First-principles data

formula	system	theory	remark	average QTAIM charge of the Si atoms directly bonded to it before the impulse [e]
Si(100)-(2×1), with one F on each dimer atom	recoil ejection of F from the surface, kick 50° from the outward normal at a random open azimuth to the F atom, which has 1 F-Si bond to the surface and is outermost, 1.18 nm² cell at 0 K	r²SCAN	Bader's method divides the host's own bonds unreliably	0.82